{"formula": "rhombohedral TiBaO3", "case": "Sn at the Ba position", "xc": "DFT-HSE06", "r_min(Sn–O), charge state q = +2 [Å]": 2.03, "Sn off-site displacement, q = +2 [Å]": 0.90, "r_min(Sn–O), charge state q = 0 [Å]": 2.25, "Sn off-site displacement, q = 0 [Å]": 0.49}